Simulation summary

the gas-phase ion-pair formation e⁻ + EtCOOH → CH3CH2CO2⁺ (rearranged) + H⁻ + e⁻ (parent molecule: propionic acid) was studied in CCSD(T)//ωB97X-D3(BJ) (remark: not checked against measurements), where its reaction threshold energy from thermochemistry at 0 K equals 10.90 eV.

the gas-phase dissociative electron attachment e⁻ + CF3COF → CF3 + FCO⁻ (much stretched) (parent molecule: trifluoroacetyl fluoride) was studied in CCSD(T)//ωB97X-D3(BJ) (remark: not checked against measurements), where its reaction threshold energy from thermochemistry at 0 K equals 1.49 eV.